DFT results

PBEsol run on Ni6Al2In7 (R3) (remark: doubtful: it includes the strain energy of another functional's geometry) finished: energy of mixing from Ni2In3 and Ni2Al3 in the P-3m1 structure = 41.95 meV/atom